First-principles data

[PET-OMat-S (machine-learned potential)] Mn2Fe7 (P-31m) (remark: not the ground state): elastic stiffness constant C44 = 64.39 GPa, Poisson's ratio (Voigt–Reuss–Hill average) = -0.407, polycrystalline longitudinal sound velocity = 3.583 km/s, polycrystalline transverse sound velocity = 2.877 km/s, θD from the mean sound velocity = 411.4 K
[MACE-MPA-0 (machine-learned potential)] Ti6In2O (titanium indium oxide) (P4/mmm, no. 123): elastic stiffness constant C44 = 84.00 GPa, Poisson's ratio (Voigt–Reuss–Hill average) = 0.321
[PET-OMat-S (machine-learned potential)] LuMo5 (P4/mmm): elastic stiffness constant C44 = 62.78 GPa, Poisson's ratio (Voigt–Reuss–Hill average) = 0.316, polycrystalline longitudinal sound velocity = 5.071 km/s, polycrystalline transverse sound velocity = 2.631 km/s, θD from the mean sound velocity = 340.0 K
[DFT (PBEsol)] Ca2GeO6Si (Fm-3m, no. 225): elastic stiffness constant C44 = 166.4 GPa, Poisson's ratio (Voigt–Reuss–Hill average) = 0.226, polycrystalline longitudinal sound velocity = 9.210 km/s, polycrystalline transverse sound velocity = 5.483 km/s, θD from the mean sound velocity = 846.0 K
[PET-OMAD-S (machine-learned potential)] intermetallic Mg4Pt2InAl (P-6m2, no. 187): elastic stiffness constant C44 = 34.70 GPa, Poisson's ratio (Voigt–Reuss–Hill average) = 0.310, polycrystalline longitudinal sound velocity = 4.491 km/s, polycrystalline transverse sound velocity = 2.358 km/s, θD from the mean sound velocity = 296.8 K
[PET-OMat-S (machine-learned potential)] CoCu2Sn2 (P-6m2): elastic stiffness constant C44 = 46.12 GPa, Poisson's ratio (Voigt–Reuss–Hill average) = 0.298, polycrystalline longitudinal sound velocity = 4.592 km/s, polycrystalline transverse sound velocity = 2.462 km/s, θD from the mean sound velocity = 321.3 K
[PET-OMat-S (machine-learned potential)] intermetallic TaNbIr4Al6 (I4/mmm, no. 139): elastic stiffness constant C44 = 120.2 GPa, Poisson's ratio (Voigt–Reuss–Hill average) = 0.275, polycrystalline longitudinal sound velocity = 5.375 km/s, polycrystalline transverse sound velocity = 2.995 km/s, θD from the mean sound velocity = 404.8 K
[rigid-ion Morse (force field)] Sc2MgO4 (scandium magnesium oxide) (R3m, no. 160): elastic stiffness constant C44 = 64.96 GPa, Poisson's ratio (Voigt–Reuss–Hill average) = 0.355, polycrystalline longitudinal sound velocity = 8.278 km/s, polycrystalline transverse sound velocity = 3.930 km/s, θD from the mean sound velocity = 566.7 K
[PET-MAD-S 1.6+D3(BJ) (machine-learned potential)] LiRhSe2 (R3m): elastic stiffness constant C44 = 1.60 GPa, Poisson's ratio (Voigt–Reuss–Hill average) = 0.399
[MACE-MPA-0 (machine-learned potential)] Hg3Mg3S4Te2 (P3m1, no. 156): elastic stiffness constant C44 = 11.90 GPa, Poisson's ratio (Voigt–Reuss–Hill average) = 0.339, polycrystalline longitudinal sound velocity = 3.438 km/s, polycrystalline transverse sound velocity = 1.697 km/s, θD from the mean sound velocity = 184.8 K
[MACE-MPA-0 (machine-learned potential)] CaY2P (calcium yttrium phosphide) (R-3m, no. 166): elastic stiffness constant C44 = 5.01 GPa, Poisson's ratio (Voigt–Reuss–Hill average) = 0.349, polycrystalline longitudinal sound velocity = 3.934 km/s, polycrystalline transverse sound velocity = 1.893 km/s, θD from the mean sound velocity = 201.1 K
[PET-MAD-S 1.6 (machine-learned potential)] C2Ge2Si5Sn (R3m, no. 160): elastic stiffness constant C44 = 34.46 GPa, Poisson's ratio (Voigt–Reuss–Hill average) = 0.315, polycrystalline longitudinal sound velocity = 5.844 km/s, polycrystalline transverse sound velocity = 3.038 km/s, θD from the mean sound velocity = 391.2 K
[DFT (PBEsol)] half-Heusler IrSbTi: elastic stiffness constant C44 = 72.49 GPa, Poisson's ratio (Voigt–Reuss–Hill average) = 0.328, polycrystalline longitudinal sound velocity = 4.984 km/s, polycrystalline transverse sound velocity = 2.520 km/s, θD from the mean sound velocity = 315.4 K
[DFT (PBEsol)] AsGaInN (P3m1, no. 156): elastic stiffness constant C44 = 32.70 GPa, Poisson's ratio (Voigt–Reuss–Hill average) = 0.305, polycrystalline longitudinal sound velocity = 4.828 km/s, polycrystalline transverse sound velocity = 2.557 km/s, θD from the mean sound velocity = 319.7 K
[PET-OMAD-S (machine-learned potential)] Ti6PdSb2 (P-62m): elastic stiffness constant C44 = 71.17 GPa, Poisson's ratio (Voigt–Reuss–Hill average) = 0.316, polycrystalline longitudinal sound velocity = 5.370 km/s, polycrystalline transverse sound velocity = 2.783 km/s, θD from the mean sound velocity = 356.9 K
[PET-MAD-S 1.6 (machine-learned potential)] Cd5PbSSe5 (R3, no. 146): elastic stiffness constant C44 = 10.68 GPa, Poisson's ratio (Voigt–Reuss–Hill average) = 0.392, polycrystalline longitudinal sound velocity = 3.111 km/s, polycrystalline transverse sound velocity = 1.313 km/s, θD from the mean sound velocity = 142.8 K
[SevenNet-0 (machine-learned potential)] intermetallic YSc3Cu4 (P4/mmm, no. 123): elastic stiffness constant C44 = 23.80 GPa, Poisson's ratio (Voigt–Reuss–Hill average) = 0.385, polycrystalline longitudinal sound velocity = 4.557 km/s, polycrystalline transverse sound velocity = 1.972 km/s, θD from the mean sound velocity = 252.9 K
[MACE-MPA-0 (machine-learned potential)] Rb2MgI2Cl2 (I4/mmm): elastic stiffness constant C44 = 4.12 GPa, highest phonon frequency at q = 0 for the cell used in the calculation = 322.1 1/cm, Poisson's ratio (Voigt–Reuss–Hill average) = 0.317, polycrystalline longitudinal sound velocity = 2.592 km/s, polycrystalline transverse sound velocity = 1.343 km/s, θD from the mean sound velocity = 128.9 K
[vdW-DF3-opt2] intermetallic TiOsCoGa (F-43m, no. 216): elastic stiffness constant C44 = 116.8 GPa, Poisson's ratio (Voigt–Reuss–Hill average) = 0.300, polycrystalline longitudinal sound velocity = 5.634 km/s, polycrystalline transverse sound velocity = 3.012 km/s, θD from the mean sound velocity = 423.7 K
[PET-OMAD-S (machine-learned potential)] In4AlN5 (indium aluminum nitride) (R3m, no. 160): elastic stiffness constant C44 = 46.31 GPa, Poisson's ratio (Voigt–Reuss–Hill average) = 0.327, Vickers hardness (empirical model) = 8.314 GPa, polycrystalline longitudinal sound velocity = 5.792 km/s, polycrystalline transverse sound velocity = 2.939 km/s, θD from the mean sound velocity = 402.2 K
[MACE-MPA-0 (machine-learned potential)] NaGaVO4 (sodium gallium vanadium oxide) (I-4, no. 82): elastic stiffness constant C44 = 23.39 GPa, Poisson's ratio (Voigt–Reuss–Hill average) = 0.316, polycrystalline longitudinal sound velocity = 4.685 km/s, polycrystalline transverse sound velocity = 2.428 km/s, θD from the mean sound velocity = 321.2 K
[PET-OMat-S (machine-learned potential)] intermetallic CoPt5Fe2 (I4/mmm, no. 139): elastic stiffness constant C44 = 120.4 GPa, Poisson's ratio (Voigt–Reuss–Hill average) = 0.271, polycrystalline longitudinal sound velocity = 4.324 km/s, polycrystalline transverse sound velocity = 2.423 km/s, θD from the mean sound velocity = 330.5 K
[PET-OMat-S (machine-learned potential)] Ca2Rh3Cd (R-3m): elastic stiffness constant C44 = 35.16 GPa, Poisson's ratio (Voigt–Reuss–Hill average) = 0.324, polycrystalline longitudinal sound velocity = 4.566 km/s, polycrystalline transverse sound velocity = 2.332 km/s, θD from the mean sound velocity = 289.0 K
[MACE-MPA-0 (machine-learned potential)] GePt4Si (P4/mmm, no. 123): elastic stiffness constant C44 = 49.42 GPa, Poisson's ratio (Voigt–Reuss–Hill average) = 0.411, polycrystalline longitudinal sound velocity = 3.742 km/s, polycrystalline transverse sound velocity = 1.457 km/s, θD from the mean sound velocity = 194.0 K